DFT results

CaCd2P2(11-20) surface (P-3m1), 4.3 Å film / GGA-PBE / IP: 4.7 eV
antifluorite K2O(110) surface, 11.2 Å film / MACE-MPA-0 (machine-learned potential) / surface energy: 0.3 J m⁻²
NbMoN2 (P-6m2), (11-20) surface, 4.3 Å film / GGA-PBEsol / work function Φ: 3.9 eV
NbSnPtSe4S2, sheet / optB88-vdW / ΔHf: -0.4 eV atom⁻¹
Al6Ga2PAs7 (Cm) / GFN1-xTB (tight binding) / longitudinal sound speed in the polycrystalline material: 5.099 km s⁻¹ / transverse wave speed cT in a polycrystalline solid: 2.715 km s⁻¹ / Debye temperature from elastic constants: 321.8 K
pyrite-type PdSe2(100) surface, 12.4 Å film / GGA-PBEsol / surface energy: 0.4 J m⁻²
TiSi(100) surface (Cmmm), 3.6 Å film / DFT-LDA (remark: doubtful: it includes the strain energy of another functional's geometry) / surface energy: 2.1 J m⁻²
Hg(11-20) surface (P6/mmm), 5.6 Å film / GGA-PBE / surface energy: 0.1 J m⁻²
Sc4InN5 (Immm), (010) surface, 4.6 Å film / GGA-PBE / electron affinity χ: 2.8 eV
B2S2Te (P-3m1), sheet, 2 layers / DFT-LDA / theoretical band-gap energy: 0.0 eV
wurtzite AlN(10-10) surface (P6_3mc), 5.4 Å film / GGA-PBEsol / mean distance to the closest neighbouring atom: 1.796 Å / slab thickness d between the centres of the outermost atoms: 3.511 Å / smallest interatomic separation: 1.774 Å
MgZnTi2O6 (R3) / GGA-PBE / mixing energy relative to ZnTiO3 and MgTiO3 in the R-3 structure: -2.574 meV/atom
pyrochroite H2MnO2 (P-3m1), sheet, 1 layer / rev-vdW-DF2 (remark: not the ground state) / max. atomic spin moment ms: 4.487 μ_B
LiSc2Pt (Fm-3m), Y substituting for Sc (Y_Sc), 1 in 16 / GGA-PBEsol / substitutional energy: 0.3 eV
CuO(101) surface (P4_2/mmc), 7.7 Å film / WC / density of states within about 0.2 eV of the Fermi energy: 0.670 states/eV per atom
HfSnGe2O8 (P2/m) / MACE-MPA-0 (machine-learned potential) / volume per atom: 11 Å³/atom
CdZn5Se5Te (Cm) / GGA-PBEsol / K0: 59 GPa
NaLiCr2O4 (P-1) / GGA-PBE / unit cell dimension a: 2.932 Å / b-axis lattice constant: 5.147 Å / lattice parameter c: 5.407 Å
ScAgP2S6 (P-31c), two-dimensional structure, 2 layers / r2SCAN+D3(BJ) / IP: 6.4 eV
Na6MnCl8 (Fm-3m), neutral Na vacancy, 30-atom cell / GGA-PBEsol / mean radial displacement of the defect's first coordination shell (positive outward): 0.081 Å / max. displacement of host atoms: 0.192 Å
CoNiIn2 (P4/mmm) / r²SCAN / density of states within about 0.4 eV of the Fermi energy: 0.435 states/eV per atom / spin polarisation in the vicinity of the Fermi level: -17.38 % / max. atomic spin moment ms: 1.166 μ_B
MgZnSi2N4 (P2_1) / r²SCAN / theoretical max. energy gap near EF: 4.213 eV / theoretical E_gap (HOMO-LUMO): 4.213 eV
In3GaSe3S (Cm), two-dimensional structure, 2 layers / HSE06@PBE / IP: 6.1 eV
Sc2Sb2Se2STe3, two-dimensional structure / GGA-PBE (remark: doubtful: it includes the strain energy of another functional's geometry) / enthalpy of mixing from the two-dimensional end members Sc2Sb2Se3Te3 and Sc2Sb2S3Te3 of the same structure type: -3.764 meV/atom
TiMoN2 (P-3m1), (10-10) surface, 9.8 Å film / GGA-PBE / density of states within about 0.2 eV of the Fermi energy: 0.446 states/eV per atom
Ge3Si3N8 (C2), neutral Si vacancy (V_Si) (site 2 of 2), 28-atom cell, from the pure elements / GGA-PBEsol / formation energy: 10.5 eV
InGaSeTe (P1), Br substituting for Te (Br_Te) (site 1 of 2), 1 in 8 / MACE-MPA-0+D3(BJ) (machine-learned potential) / substitutional energy: -0.8 eV
RuNi2Si6(100) surface (I4/mmm), 5.8 Å film / GGA-PBEsol / density of states within about 0.2 eV of the Fermi energy: 0.454 states/eV per atom
Zr2Nb3Si2N3 (Cm) / GGA-PBEsol / density of states within about 0.4 eV of the Fermi energy: 0.465 states/eV per atom
GaAlTe2 (P3m1) / r2SCAN+D3(BJ) / theoretical min. direct gap: 1.533 eV
Ti2N2O (Cmc2_1) / r²SCAN / volume per atom: 16 Å³/atom
Ge2SiN4 (I-42d), Bi substituting for Ge (Bi_Ge), 1 in 8 / PBE+D3 / total spin moment per cell: 0.923 μ_B / max. atomic spin moment ms: 0.179 μ_B